Computed values

Crystal & Space group & Case & Method & Remark & Result \\
\hline
amorphous In-Zn oxide (In:Zn = 1:1) & - & In atom (bonded to 6 O at 2.12 to 2.45 Å), defect-free, quenched sample 1 & r²SCAN with semicore states & such values missed their lab check, which had only other elements; a learned potential made the glass & ¹¹⁵In quadrupolar coupling constant C_Q 139 MHz \\
wurtzite GaN with Zn on 16.7% of the cation sites and Si on 16.7% of the cation sites & - & stress-free, one quasi-random Ga32Zn8Si8N48 cell & PBEsol & not checked against measurements & stiffened longitudinal acoustic velocity along c 8.15 km s⁻¹ \\
Si-I & - & interstitial Al atom (Al$_{i}$), charge +2, spin 1/2, about Td symmetry, nucleus: Si with 4 Si at 2.35 to 2.36 Å, 4.85 Å from the atom with the most spin, mean of 4 alike & HSE06 & - & net spin within the atom's Voronoi cell 0.052 electrons; s-orbital spin population in the atom's PAW sphere 0.006 electrons; l = 1 component of the spin population in the atom's PAW sphere 0.020 electrons \\
amorphous MoO$_3$ with 4.1 × 10¹⁴ OH/cm² (model of Mo native oxide) & - & reaction [C4H9O3P]H* + HfCl4 → [C4H9O3P]HfCl3* + HCl at a full inhibitor layer of butylphosphonic acid (bound by BuPO3H2 + OH* → PC4H10O3* + H2O; 3.4 per nm²), less one molecule per cell,, 1.46 nm² cell & optB88-vdW//r²SCAN+rVV10 & not checked against measurements; a structure isn't fully relaxed; from a constrained structure, not a true saddle; one patch of a glass that a learned potential made; the reference layer relaxed to a lower form & transition-state energy relative to the separated reactants -0.81 eV; activation energy from the adsorbed state 0.52 eV \\
zinc-blende InP & F-43m & vacancy of In, charge 0, spin 1/2, about Cs symmetry, nucleus: P with 3 P at 2.25 Å, part of the defect, 5.2 Å from the atom with the most spin & HSE06 & a lower, rearranged state exists; the state is in doubt & net spin within the atom's Voronoi cell 0.001 electrons \\
polar o-phase (Pca21) HfO$_2$ (001) film with 8 layers of metal ions and vacuum on both sides & - & polar axis c, with 2 × (O replaced by 2 F) on each face per 26 Å² cell, faces named by its polarization as cut & r²SCAN+rVV10 & not checked against measurements; the film left that phase as it relaxed, and what it became depends on the search & mean Bader charge of the cations in cation layer 7 from the face the polarization points toward 2.65 e; mean Bader charge of the cations in cation layer 8 from the face the polarization points toward 2.75 e \\
In$_2$O$_3$ with an amorphous structure & - & O atom (neighbours In at 2.08 Å (which has 6 O), In at 2.15 Å (5 O), In at 2.16 Å (5 O), In at 2.26 Å (6 O)), defect-free, quenched sample 1, 1 eV broadening, energy scale calibrated to ZnO's measured peak & r²SCAN with a full core hole & such values missed their lab check; a learned potential made the glass & O K-edge absorption onset at a cross section of 0.25 Mb 531.80 eV; center of gravity of the O K-edge absorption from 528 to 548 eV 538.38 eV; X-ray absorption peak energy E$_p$ (O K edge, 1st of 2 peaks) 533.6 eV; position of the 2nd of 2 oxygen K-edge absorption peaks 538.2 eV \\
the Σ41 (443)[1-10] symmetric tilt grain boundary in fcc Al & - & - & r²SCAN & - & minimum Al-Al distance 2.64 Å \\
gaseous AlH(NCO) & - & name: hydrido(isocyanato)aluminium & ωB97X-D3(BJ) & - & Al–H interatomic distance 1.595 Å; Al–N interatomic distance 1.785 Å; H-Al-N bond angle 115 deg \\
amorphous 1:4:1 indium-gallium-zinc oxide & - & Ga atom (bonded to 5 O; 3.69 Å from the defect) at interstitial H (charge +1; as a hydroxyl; nearest metals Ga at 2.4 Å, Ga at 2.6 Å, In at 2.6 Å, Ga at 2.8 Å and Ga at 2.9 Å) & r²SCAN & such values missed their lab check; a learned potential made the glass; includes a lasting rearrangement of the glass & ⁷¹Ga quadrupolar coupling constant C_Q -20.8 MHz; asymmetry η$_Q$ of the quadrupole coupling tensor 0.71 \\
low-density amorphous InGaZnO$_4$ (5.24 g/cm³) & - & O atom (bonded to 2 Ga and 2 Zn; 3.28 Å from the defect) at an O vacancy (charge 0; the missing O was bonded to 1 Ga and 3 Zn; nearest metals Ga at 1.6 Å, Zn at 1.7 Å, Zn at 2.5 Å, Zn at 2.6 Å and Zn at 3.7 Å) & HSE06 on r²SCAN geometries & such values missed their lab check; a learned potential made the glass & oxygen-17 quadrupolar coupling C_Q 3.15 MHz \\
silylation channel of the gas-phase NiCl$_2$ + Si$_2$H$_6$ reaction leading to Ni(SiH$_3$)Cl + SiH$_3$Cl & - & - & ωB97X-D3(BJ) & - & r_Ni–Si (new bond in product 1) 2.32 Å; MBO(Ni–Si) for the new bond in the first product 0.97; Hirshfeld charge of Ni in the first product 0.34 e; length of the newly formed Si–Cl bond in the second product 2.05 Å; Mayer bond order of the new Si-Cl bond in the second product 1.13; charge on the silicon centre in the second product by Hirshfeld partitioning 0.34 e \\
Ti diffusion along the (10-11)[1-210] symmetric tilt grain boundary in hcp Ru & - & - & r²SCAN & this method missed its lab check & activation enthalpy of diffusion in the [1$\bar{2}$10] direction, including any defect formation enthalpy 3.74 eV; activation enthalpy of diffusion in the [10$\bar{1}$$\bar{2}$] direction, including any defect formation enthalpy 4.43 eV; change in diffusion activation energy from bulk to boundary (direction of lowest activation energy) -1.32 eV; activation energy in the easiest direction minus the bulk value, plus the segregation energy -1.57 eV \\
LuAuIn & P-62m & r2SCAN structure & r²SCAN + Boltzmann transport with a constant mean free path & this method missed its lab check; so anisotropic that a polycrystal's value can lie far from the mean & ordinary Hall coefficient for B ∥ a and ω$_{cτ}$ ≪ 1 at 295 K (R$_H$ < 0 for electrons) 2.74 ×10⁻¹⁰ m³/C; low-field ordinary R$_H$ (295 K, H ∥ c) 51.1 ×10⁻¹⁰ m³/C; 295 K ordinary Hall coeff. (low field, avg. over directions, − for electrons, + for holes) 18.9 ×10⁻¹⁰ m³/C \\
the reaction CC(O)CC(C)O* → CC(O)CCO* + C* on Mo(321) & - & - & harmonic transition-state theory on r²SCAN+rVV10//rev-vdW-DF2 & the same calculation in rev-vdW-DF2 missed its lab check on barriers & log10(k$_f$/s⁻¹) at 200 °C 1.1; log10(k$_f$/s⁻¹) at 300 °C 3.3; log10(k$_f$/s⁻¹) at 400 °C 4.8; 300 °C reverse rate constant per site at unit coverages, log10(k/s⁻¹) 1.8 \\
hydrogenated amorphous SiCN with 21 atomic percent hydrogen (simulated as Si$_{46}$N$_{32}$C$_{26}$H$_{28}$) & - & reaction Si-N + HF → Si-F + H-N of one molecule with one Si-N bond, mean over 2 typical bonds & PBE0-D3(BJ) on r²SCAN+rVV10 geometries & barely checked against measurements; the glass is a bond-switching model; this glass's gap and easiest reactions may be those of defects; probably about 0.2 eV too low, to judge by coupled cluster on molecules; many such bonds gave no path; at some sites the attacked bond doesn't fully break; at some sites a higher saddle may lie on the way & barrier height ΔE‡ relative to the infinitely separated molecule and glass 1.04 eV; E$_a$ (from the molecule's lowest state next to the bond) 1.50 eV \\